Calculated properties

## reaction Pt(CH2CHCH2)2(g) + SiH4(g) → Pt(CH2CHCH2)(SiH3)(g) + CH3CHCH2(g)
r²SCAN-D4//ωB97X-D3(BJ) results
remark: not checked against measurements
Δ_rH(298 K): 55.8 kJ/mol

## amorphous organosilica (SiCOH) with a quarter of its siloxane linkages replaced by Si-CH2-Si (represented by Si32C16O48H32), reaction Si-O + HBr → Si-Br + H-O of one molecule with one Si-O bond, single site chosen for a low-energy transition state: bond length 1.64 Å, Si under attack with 3 O and 1 C neighbors, departing O with 2 Si neighbors and a bond angle of 135°
r²SCAN+rVV10 results
remark: this method missed its lab check on reaction energies; the glass is a bond-switching model
ΔE_rxn (vs. free molecule + empty glass, negative = favourable): 0.36 eV

## Co65Al35 (amorphous), melt-quenched, begun with parallel moments
DFT (PBEsol) results
remark: one sample is partly crystalline; a learned potential made the glass
approximate relative weight of Co states in the projected DOS at E_F: 99 %
approximate relative weight of Al states in the projected DOS at E_F: 1 %

## cubic CoSi2 [Fm-3m, cubic], interstitial phosphorus atom (P(i))
DFT (PBEsol) results
remark: not checked against measurements; a host atom left its site as it relaxed
relative formation energy of P (most stable site = 0) under extreme Co-rich conditions, at which a native defect forms at no energy cost: 1.23 eV
relative formation energy of P (most stable site = 0) under extreme Si-rich conditions, at which a native defect forms at no energy cost: 1.20 eV
formation energy above that of the most favorable P site, for chemical potentials at the middle of their allowed range: 1.02 eV